## La2HfWO8 (Pc), Vac_La^0 (site 2 of 2), supercell of 24 atoms
DFT-PBEsol results
total spin moment ms of the cell: 3 μ_B
maximum spin magnetic moment on a single atom: 0.355 μ_B

## Li2MgPb (P6_3/mmc), Li_Pb^0, supercell of 24 atoms
DFT-r2SCAN results
remark: doubtful: the moment doesn't fit the electron count, so bands are partly filled on this k-mesh
total spin moment ms of the cell: 1.518 μ_B
maximum spin magnetic moment on a single atom: 0.027 μ_B

## Ruddlesden-Popper Sr2MnO4, Cr_Mn, 1 of 4 replaced
DFT (LDA) results
total spin moment ms of the cell: 1 μ_B
maximum spin magnetic moment on a single atom: 2.137 μ_B

## TiGeO4 (Pnc2), Bi_Ti, 1 of 4 replaced
DFT-PBE results
remark: doubtful
total spin moment ms of the cell: 0.151 μ_B
maximum spin magnetic moment on a single atom: 0.028 μ_B

## Rb3As5O9 (P31m), neutral Rb vacancy, 34-atom cell
DFT-PBEsol results
total spin moment ms of the cell: 1 μ_B
maximum spin magnetic moment on a single atom: 0.083 μ_B

## K5AuAs2 (P6_3/mmc), Se_As, 1 of 8 replaced
DFT-PBEsol results
remark: doubtful
total spin moment ms of the cell: 0.280 μ_B
maximum spin magnetic moment on a single atom: 0.006 μ_B

## alpha-BiFeO3, Ti_Fe, 1 of 6 replaced
DFT-PBEsol results
remark: doubtful: the moment doesn't fit the electron count, so bands are partly filled on this k-mesh
total spin moment ms of the cell: 4.373 μ_B
maximum spin magnetic moment on a single atom: 3.651 μ_B

## Ti3VO8 (Cmmm), neutral Ti vacancy (site 1 of 2), 24-atom cell
DFT-PBEsol results
total spin moment ms of the cell: 1.146 μ_B
maximum spin magnetic moment on a single atom: 0.213 μ_B

## Cs2AgYBr6 (Fm-3m), H_i^0, supercell of 30 atoms
DFT-PBEsol results
total spin moment ms of the cell: 1 μ_B
maximum spin magnetic moment on a single atom: 0.722 μ_B

## CuCrO2 (C2/m), Cr_Cu^0, supercell of 32 atoms
DFT-PBEsol results
total spin moment ms of the cell: 4.999 μ_B
maximum spin magnetic moment on a single atom: 3.685 μ_B

## Cr2S3 (R-3), neutral Cr interstitial, 30-atom cell
r²SCAN+rVV10 results
total spin moment ms of the cell: 3.903 μ_B
maximum spin magnetic moment on a single atom: 2.788 μ_B

## RuCo3Si4 (R3), Zn_Co, 1 of 12 replaced
DFT-PBE results
total spin moment ms of the cell: 0.000 μ_B
maximum spin magnetic moment on a single atom: 0.000 μ_B

## 3C-SiC, Ga_Si, 1 of 27 replaced
DFT-HSE06 results
remark: doubtful
total spin moment ms of the cell: 0.250 μ_B
maximum spin magnetic moment on a single atom: 0.023 μ_B

## SnGe4SeTe4 (Cm), Vac_Te^0 (site 4 of 4), supercell of 30 atoms
rev-vdW-DF2 results
remark: doubtful
total spin moment ms of the cell: 0.108 μ_B
maximum spin magnetic moment on a single atom: 0.012 μ_B

## VOCl (Pmmn), Ar_i^0, 24-atom supercell at +1.5% (001) epitaxial strain
LDA+U results
total spin moment ms of the cell: 16 μ_B
maximum spin magnetic moment on a single atom: 1.985 μ_B

## LaAlO3 (Imma), Ce_La, with 25% cerium
TASK results
total spin moment ms of the cell: 1 μ_B
maximum spin magnetic moment on a single atom: 0.951 μ_B

## Al5As4Sb (R3m), Hg_Al (site 1 of 5), 1 of 20 replaced
DFT-PBEsol results
remark: doubtful: the moment doesn't fit the electron count, so bands are partly filled on this k-mesh
total spin moment ms of the cell: 0.550 μ_B
maximum spin magnetic moment on a single atom: 0.046 μ_B

## GaB4P5 (Cm), neutral P vacancy (site 1 of 5), 30-atom cell
DFT-HSE06 results
remark: doubtful
total spin moment ms of the cell: 0.250 μ_B
maximum spin magnetic moment on a single atom: 0.180 μ_B

## Ga6PAs5 (P3m1), neutral As vacancy (site 3 of 5), 36-atom cell
PBEsol+D3(BJ) results
remark: doubtful
total spin moment ms of the cell: 0.003 μ_B
maximum spin magnetic moment on a single atom: 0.000 μ_B

## SnSi3O8 (Cmmm), N_O (next to 2 Si and 1 Sn), with 12.5% nitrogen
DFT (LDA) results
total spin moment ms of the cell: 1 μ_B

## Al2InGaO6 (R3), Mo_Al (site 2 of 2), 1 of 8 replaced
DFT-PBEsol results
total spin moment ms of the cell: 2.996 μ_B
maximum spin magnetic moment on a single atom: 1.551 μ_B

## SiGe (C2/c), Co_Si, 1 of 16 replaced
DFT-PBE results
remark: doubtful
total spin moment ms of the cell: 0.333 μ_B
maximum spin magnetic moment on a single atom: 0.219 μ_B

## calcite-type GaBO3 (R-3c), Sn_Ga, 1 of 8 replaced
rVV10 results
total spin moment ms of the cell: 0.924 μ_B
maximum spin magnetic moment on a single atom: 0.365 μ_B

## alpha-Si3N4, Vac_N^0 (site 4 of 4), supercell of 28 atoms
DFT (LDA) results
total spin moment ms of the cell: 1 μ_B
maximum spin magnetic moment on a single atom: 0.051 μ_B

## Al7P2As5 (R3m), Vac_P^0 (site 1 of 2), supercell of 56 atoms
DFT-PBE results
remark: doubtful: the moment doesn't fit the electron count, so bands are partly filled on this k-mesh
total spin moment ms of the cell: 0.778 μ_B
maximum spin magnetic moment on a single atom: 0.050 μ_B

## GeSiS4 (I-4), B_Si, 1 of 5 replaced
DFT-PBE results
total spin moment ms of the cell: 1 μ_B
maximum spin magnetic moment on a single atom: 0.101 μ_B

## epsilon-InSe (P-6m2), H_i^0, 32-atom supercell at -2% (0001) epitaxial strain
PBE+D4 results
remark: doubtful: the moment doesn't fit the electron count, so bands are partly filled on this k-mesh
total spin moment ms of the cell: 0.556 μ_B
maximum spin magnetic moment on a single atom: 0.138 μ_B

## Sc3InN4 (R-3m), C substituting for N (next to 3 In and 3 Sc), 25% C
DFT-r2SCAN results
remark: doubtful: the moment doesn't fit the electron count, so bands are partly filled on this k-mesh
total spin moment ms of the cell: 0.784 μ_B
maximum spin magnetic moment on a single atom: 0.367 μ_B

## Cu2FeSnS4 (Fmm2), Al substituting for Sn, 1 in 4
DFT-PBEsol results
remark: doubtful
total spin moment ms of the cell: 0.188 μ_B
maximum spin magnetic moment on a single atom: 2.937 μ_B

## In2AlSb3 (Cm), Ti_In (site 4 of 4), with 8.33% titanium
DFT-PBEsol results
total spin moment ms of the cell: 0.999 μ_B
maximum spin magnetic moment on a single atom: 0.815 μ_B

## diamond-cubic Ge, H_i^0, supercell of 32 atoms
DFT (LDA) results
remark: doubtful
total spin moment ms of the cell: 0.164 μ_B
maximum spin magnetic moment on a single atom: 0.017 μ_B

## WMoO6 (P4mm), Nb_W, 1 of 4 replaced
vdW-DF-C09 results
remark: doubtful: the cell's symmetry or starting geometry may have kept it from a lower structure
total spin moment ms of the cell: 0.000 μ_B
maximum spin magnetic moment on a single atom: 0.000 μ_B